Simulation summary

r²SCAN+rVV10 gives the reaction Zr* + 4 F* + 4 HBr(g) → Zr vacancy + ZrBr4(g) + 4 HF(g) at a top Zr atom (originally bonded to 6 F) on β-ZrF4(-111) (1.80 nm² cell) (remark: this method missed its lab check on which materials etch) an overall reaction energy per atom removed of 3.44 eV.